Compound & System & Theory & Remark & Change in entropy from reactants to products at 298 K and 1 bar [J/(mol K)] & Vibrational zero-point term in Δ$_r$H [kJ/mol] \\
\hline
vapor-phase conversion of MoOF$_4$ and SiH(CH$_3$)$_3$ into MoH(O)F$_3$ and SiF(CH$_3$)$_3$ by exchange of ligands & - & ωB97X-D3(BJ) & - & 16.1 & -0.7 \\
the gas-phase reaction Hf(CH3O)3Cp + Si(O)(OSiH3)2 → Hf(OSi(OCH3)(OSiH3)2)(CH3O)2Cp & second reactant: a molecular model of a silanone, which is an Si=O; surface modeled: silica & ωB97X-D3(BJ) & - & -213.8 & 9.9 \\
the gas-phase insertion GeCl4 + SiCl2 → GeCl3SiCl3 & - & ωB97X-D3(BJ) & - & -163.2 & 6.0 \\
gas-phase ligand-exchange reaction Ga(CH3)3 + AlCl3 → Ga(CH3)2Cl + Al(CH3)Cl2 & - & ωB97X-D3(BJ) & - & 17.2 & 1.2 \\
vapor-phase conversion of MoOCl$_4$ and SiH$_2$Cl$_2$ into MoH(O)Cl$_3$ and SiHCl$_3$ by exchange of ligands & - & ωB97X-D3(BJ) & - & 12.7 & 0.8 \\
the gas-phase insertion SiH4 + GeH2 → GeH3SiH3 & - & ωB97X-D3(BJ) & - & -134.1 & 14.6 \\
homogeneous gas-phase protolytic reaction between MoCl$_5$ and H$_2$O$_2$ producing Mo(OOH)Cl$_4$ and HCl & - & ωB97X-D3(BJ) & - & -22.4 & -8.0 \\
the gas-phase oxidative addition RhCl(PF3) + HI → RhHClI(PF3) & - & ωB97X-D3(BJ) & - & -151.5 & 11.6 \\
homogeneous gas-phase protolytic reaction between MoOF$_4$ and HCl producing MoOClF$_3$ and HF & - & ωB97X-D3(BJ) & - & 9.3 & 4.0 \\
the gas-phase oxidative addition Ir(acac) + HI → IrH(acac)I & acac: acetylacetonate & ωB97X-D3(BJ) & - & -134.3 & 8.8 \\
gas-phase ligand-exchange reaction RuCl4 + AlH3 → RuHCl3 + AlH2Cl & - & ωB97X-D3(BJ) & a ground state's spin is unsure & 23.2 & 7.5 \\
the gas-phase reaction HfI4 + cyclo[OSiH2OSiH2OSiH2] → Hf(OSiH2OSiH2OSiH2I)I3 & second reactant: a molecular model of a siloxane ring of three Si; surface modeled: silica & ωB97X-D3(BJ) & the new group bends back onto the metal, which a surface may not allow; the bond is only partly broken in the product & -147.8 & 0.2 \\
reaction BBr$_3$(g) + SiH$_4$(g) → BBr$_2$SiH$_3$(g) + HBr(g) & - & ωB97X-D3(BJ) & - & 35.4 & -2.9 \\
vapor-phase conversion of Ga(CH$_3$)$_3$ and AlH$_3$ into GaH(CH$_3$)$_2$ and AlH$_2$(CH$_3$) by exchange of ligands & - & ωB97X-D3(BJ) & - & 24.0 & 1.5 \\
homogeneous gas-phase protolytic reaction between SiHCl$_3$ and HI producing SiHCl$_2$I and HCl & - & ωB97X-D3(BJ) & - & 9.2 & 1.4 \\
vapor-phase conversion of IrF$_6$ and SiCl$_4$ into IrClF$_5$ and SiCl$_3$F by exchange of ligands & - & ωB97X-D3(BJ) & - & 27.2 & -0.1 \\